Computed values

PBEsol on r2SCAN+rVV10 geometries run on perovskite compound NaTaO3, (110) film, -2% biaxial epitaxial strain, Pnma, a_pc ≤ b_pc (remark: not checked against measurements) finished: a-axis Born effective charge averaged over the Na atoms = 1.05 e, site-averaged b-axis Born effective charge of sodium = 1.05 e, ⟨Z*_cc⟩ of Na = 1.07 e, a-axis Born effective charge averaged over the Ta atoms = 8.23 e, site-averaged b-axis Born effective charge of tantalum = 8.23 e, ⟨Z*_cc⟩ of Ta = 8.24 e